DFT results

Within HSE06, a rhodium interstitial defect in 4H-silicon carbide (P6₃mc) (4H polytype, charge 0, spin 1/2, about C1 symmetry, nucleus: Si with 3 C at 1.84 to 1.99 Å and 1 Rh at 2.14 Å, 2.66 Å from the atom with the most spin) (remark: the isotropic part lacks core polarization) is found to have a smallest-magnitude principal value of the ²⁹Si hyperfine tensor of -14.9 MHz, an intermediate-magnitude principal value of the ²⁹Si hyperfine tensor of -18.6 MHz and a silicon-29 hyperfine interaction along the principal axis of strongest coupling of -31.7 MHz.

Titanium substituting for hafnium in hafnon (hafnium silicate) (charge -1, spin 1/2, about D2d symmetry, nucleus: Si with 4 O at 1.61 to 1.63 Å, 2.97 Å from the atom with the most spin, mean of 2 alike) was studied in HSE06 (remark: the isotropic part lacks core polarization), where its smallest-magnitude principal value of the ²⁹Si hyperfine tensor equals -0.01 MHz, its intermediate-magnitude principal value of the ²⁹Si hyperfine tensor equals -0.14 MHz and its silicon-29 hyperfine interaction along the principal axis of strongest coupling equals -1.69 MHz.

Within HSE06, oxygen substituting for nitrogen neighboring silicon substituting for boron in hexagonal boron nitride (at the measured lattice, charge +1, spin 1/2, about Cs symmetry, nucleus: Si with 2 N at 1.68 Å and 1 O at 1.75 Å, part of the defect and with the most spin) (remark: the isotropic part lacks core polarization) is found to have a smallest-magnitude principal value of the ²⁹Si hyperfine tensor of -1031 MHz, an intermediate-magnitude principal value of the ²⁹Si hyperfine tensor of -1032 MHz and a silicon-29 hyperfine interaction along the principal axis of strongest coupling of -1219 MHz.

Within HSE06, Ga on Si's site next to interstitial Cr in diamond cubic Si (Fd-3m) (charge +1, spin 2, about Cs symmetry, nucleus: Si with 4 Si at 2.33 to 2.41 Å and 1 Cr at 2.54 Å, 2.54 Å from the atom with the most spin) (remark: the isotropic part lacks core polarization) is found to have a smallest-magnitude principal value of the ²⁹Si hyperfine tensor of 7.13 MHz, an intermediate-magnitude principal value of the ²⁹Si hyperfine tensor of 8.65 MHz and a silicon-29 hyperfine interaction along the principal axis of strongest coupling of 10.1 MHz.

Technetium substituting for silicon in beta-silicon nitride (P6₃/m) (charge -2, spin 1/2, about C1 symmetry, nucleus: Si with 4 N at 1.64 to 1.77 Å, 3.03 Å from the atom with the most spin) was studied in HSE06 (remark: the isotropic part lacks core polarization), where its smallest-magnitude principal value of the ²⁹Si hyperfine tensor equals -11.3 MHz, its intermediate-magnitude principal value of the ²⁹Si hyperfine tensor equals -13.2 MHz and its silicon-29 hyperfine interaction along the principal axis of strongest coupling equals -15.8 MHz.

Cobalt substituting for silicon in sinoite (disilicon dinitride oxide) (charge -2, spin 3/2, about C1 symmetry, nucleus: Si with 1 O at 1.56 Å and 3 N at 1.74 to 1.75 Å, 3.13 Å from the atom with the most spin) was studied in HSE06 (remark: the isotropic part lacks core polarization), where its smallest-magnitude principal value of the ²⁹Si hyperfine tensor equals -3.91 MHz, its intermediate-magnitude principal value of the ²⁹Si hyperfine tensor equals -4.18 MHz and its silicon-29 hyperfine interaction along the principal axis of strongest coupling equals -5.76 MHz.

Within HSE06, a zirconium monovacancy in zircon-type ZrSiO₄ (charge -1, spin 1/2, about C1 symmetry, nucleus: Si with 4 O at 1.63 Å, 3.47 Å from the atom with the most spin) (remark: this charge is never the stable one; the state is in doubt; the isotropic part lacks core polarization) is found to have a smallest-magnitude principal value of the ²⁹Si hyperfine tensor of 0.30 MHz, an intermediate-magnitude principal value of the ²⁹Si hyperfine tensor of 1.39 MHz and a silicon-29 hyperfine interaction along the principal axis of strongest coupling of 1.45 MHz.

S on C's site next to Si on C's site in C (Fd-3m) (charge -1, spin 1/2, about Cs symmetry, nucleus: Si with 3 C at 1.72 to 1.73 Å and 1 S at 1.93 Å, part of the defect, 2.73 Å from the atom with the most spin) was studied in HSE06 (remark: the isotropic part lacks core polarization), where its smallest-magnitude principal value of the ²⁹Si hyperfine tensor equals -29.9 MHz, its intermediate-magnitude principal value of the ²⁹Si hyperfine tensor equals -31.4 MHz and its silicon-29 hyperfine interaction along the principal axis of strongest coupling equals -34.4 MHz.

Palladium substituting for silicon in zinc-blende Si₀.₅Ge₀.₅ (an ordered alloy, charge +1, spin 1/2, about C3v symmetry, nucleus: Si with 4 Ge at 2.40 Å, 5.99 Å from the atom with the most spin, mean of 3 alike) was studied in HSE06 (remark: sensitive to the k-mesh; the isotropic part lacks core polarization), where its smallest-magnitude principal value of the ²⁹Si hyperfine tensor equals -5.58 MHz, its intermediate-magnitude principal value of the ²⁹Si hyperfine tensor equals -5.84 MHz and its silicon-29 hyperfine interaction along the principal axis of strongest coupling equals -11.4 MHz.

Within HSE06, silicon substituting for aluminum neighboring silicon substituting for aluminum in alpha-alumina (R3̄c) (charge +1, spin 1/2, about C1 symmetry, nucleus: Si with 6 O at 1.70 to 1.89 Å, part of the defect, 3.77 Å from the atom with the most spin) (remark: this charge is never the stable one; the isotropic part lacks core polarization) is found to have a smallest-magnitude principal value of the ²⁹Si hyperfine tensor of -27.0 MHz, an intermediate-magnitude principal value of the ²⁹Si hyperfine tensor of -27.5 MHz and a silicon-29 hyperfine interaction along the principal axis of strongest coupling of -30.8 MHz.

Within HSE06, Si on Zr's site next to Ti on Zr's site in monoclinic ZrO2 (P21/c) (charge +1, spin 1/2, about C1 symmetry, nucleus: Si with 4 O at 1.64 to 1.68 Å, part of the defect, 2.83 Å from the atom with the most spin) (remark: a lower, rearranged state exists; the isotropic part lacks core polarization) is found to have a smallest-magnitude principal value of the ²⁹Si hyperfine tensor of 18.3 MHz, an intermediate-magnitude principal value of the ²⁹Si hyperfine tensor of 19.1 MHz and a silicon-29 hyperfine interaction along the principal axis of strongest coupling of 20.8 MHz.

Within HSE06, silicon substituting for indium neighboring a phosphorus monovacancy in ZB indium phosphide (charge +1, spin 1/2, about Cs symmetry, nucleus: Si with 3 P at 2.28 Å, part of the defect and with the most spin) (remark: the isotropic part lacks core polarization) is found to have a smallest-magnitude principal value of the ²⁹Si hyperfine tensor of -446 MHz, an intermediate-magnitude principal value of the ²⁹Si hyperfine tensor of -446 MHz and a silicon-29 hyperfine interaction along the principal axis of strongest coupling of -606 MHz.